First-principles data

formula, case, method, remark, adsorption energy before reaction (negative if bound) [eV], "overall reaction energy, from separated reactants to separated products [eV]", "E(adsorbed products) − E(separated reactants), before desorption [eV]", desorption energy of the gas-phase product [eV]
H-covered Si(001)-2×1, "reaction SiHCl3(g) + H* → SiHCl2* + HCl(g) (exchange with a surface group; the two bonds swap partners) at a surface Si atom, 2.36 nm² cell", rev-vdW-DF2//r2SCAN+rVV10, not checked against measurements, -0.30, 0.50, 0.37, 0.13